Within LDA, a two-dimensional structure of NbS<sub>2</sub> (niobium disulphide) is found to have an energy of formation of -1.2 eV per atom.